Cu4Pt3Pd in Im-3m, cubic by r2SCAN+SOC => energy of mixing from PdCu and PtCu in the Pm-3m structure -11.34 meV/atom